Computed values

- Au<sub>2</sub>AgTa in P4/mmm, 197Au Mössbauer effect: r²SCAN quadrupole splitting (Au) -0.53 mm/s, field gradient Vzz (Au) -5.04 ×10²¹ V/m², field gradient's asymmetry (Au) 0.00
- Zn<sub>2</sub>AgCo in P4/mmm: r2SCAN + SOC magnetic anisotropy constant 0.22 MJ/m³, magnetic anisotropy energy 0.076 meV per magnetic atom